DFT results

r2SCAN+rVV10 gives a (11-20)-oriented CaCoSc2SbI4 surface (R3m) (no spin) a surface energy γ of 0.66 J m-2.

r2SCAN+U gives Lu3HfV4O12 (P21/m) a modulus of rigidity of 80 GPa and a Young's modulus of 210 GPa.

r2SCAN gives the (001) surface of BeGa2SiN4 (Pc) (remark: may be polar) a surface energy γ of 2.63 J m-2.

PBE0 predicts that Li3LaN2 (Ia-3) has a formation energy per atom of -0.73 eV/atom.

r2SCAN gives K3IrO5 (C2/m) a volumetric mass density of 4.20 g/cm³, an E_hull (compound itself excluded from the hull) of -42 meV atom⁻¹ and an atomization energy per atom of 3.98 eV/atom.

the study of a defect (r2SCAN, against HSE06's band edges) predicts that H in an interstitial position (H_{i}) in Na2Cu2MgZnTe4 (Pm) has a defect formation energy (DFE) with E_F at the center of the band gap, under defect-favoring growth conditions of 1.41 eV.

r2SCAN+rVV10 gives CsSc4As2Te3 (P-6m2) a modulus of rigidity of 36 GPa and a Young's modulus of 89 GPa.

r2SCAN gives BaGeP2 (P41212) a V/N of 26.1 A^3/atom.

r2SCAN gives a (101)-oriented ReCoP surface (Pnma) a surface energy γ of 2.03 J m-2.

r2SCAN predicts that ZnInF3 (Pm-3m) has a formation energy per atom of -2.24 eV/atom.

DD-RSH-CAM with spin-orbit coupling predicts that GaAl4As5 (I-4) has a calculated energy band gap of 2.08 eV.

r2SCAN+rVV10 predicts that a (130)-oriented Lu3Ru2In surface (Cmcm) has a work function of 3.14 eV.